DFT results

compound, case, method, remark, "log10 of the reactive sticking coefficient at 300 °C, neglecting site blocking by the layer"
dissociation of adsorbed CH3OH into adsorbed CH2OH and H on Br-precovered Mo(110) (6.2 Br atoms per nm²), 1.12 nm² cell, harmonic transition-state theory on r2SCAN+rVV10//rev-vdW-DF2, the same calculation in rev-vdW-DF2 missed its lab check on clean surfaces' barriers; any barrier to entering the layer is left out, -4.6
"transfer of one hydrogen atom from CH3CH2OH* to the surface, leaving CH3CH2O*, on Ru(0001) initially covered with 1.9 EtCp groups/nm²", 1.59 nm² cell, harmonic transition-state theory on rev-vdW-DF2, this method missed its lab check on clean surfaces' barriers; any barrier to entering the layer is left out, -1.8